DFT results

| compound | space group | system | theory | remark | result |
|---|---|---|---|---|---|
| Mg6WTeO12 | R-3, no. 148 | - | PBE | doubtful: it includes the strain energy of another functional's geometry | ΔHf -2.31 eV atom⁻¹ |
| ordered In0.2Al0.8P | R3m, no. 160 | - | TPSS | - | calculated Eg (direct) 2.242 eV |
| ordered ReS0.75Se0.75Te0.5 | P3m1, no. 156 | - | rev-vdW-DF2 | - | DOS near EF (about ±0.4 eV) 0.825 states/eV per atom; spin polarization around the Fermi energy 2.73 %; maximum atom-resolved spin moment 0.294 μ_B |
| FeCoNi2B2 | Fmm2, no. 42 | - | PBE | - | volume per atom 8.8 Å3/atom |
| ordered Mg0.2Hg0.2Zn0.6S | R3m, no. 160 | - | PW91 | - | single-crystal elastic constant C13 41.17 GPa; single-crystal elastic constant C33 113.1 GPa; single-crystal elastic constant C44 19.74 GPa; νH 0.339; longitudinal wave velocity of the polycrystalline aggregate 4.613 km s⁻¹; shear sound speed (polycrystalline) 2.278 km s⁻¹ |
| Ta2NS | Amm2, no. 38 | [010] axis strained uniaxially by -2.4% | PBEsol | - | volume per atom 13.6 Å3/atom |
| Mn2Co3Pt3 | Pmm2 | - | PET-OMat-S (machine-learned potential) | - | Hill shear modulus 80.66 GPa; Hill Young's modulus EH 185.2 GPa; νH 0.148; longitudinal wave velocity of the polycrystalline aggregate 3.761 km s⁻¹; shear sound speed (polycrystalline) 2.418 km s⁻¹; Debye temperature from elastic constants 335.2 K |
| AuCuSn8 | C222, no. 21 | - | PBEsol | - | volume per atom 24.0 Å3/atom |